First-principles data

With r2SCAN, we obtain for MgZn3S4 (P-4m2) (in the CdZn3S4 lattice) a mean NN distance of 2.375 Å and a ⟨dNN⟩ (Mg site, 4-fold coordination) of 2.453 Å. With PET-OMat-S (machine-learned potential), we obtain for AlZn3 (R-3m) (-1.5% (0001) biaxial strain) a wavenumber of the lowest-lying optical phonon at the Brillouin zone centre (negative if imaginary) of 98.02 1/cm.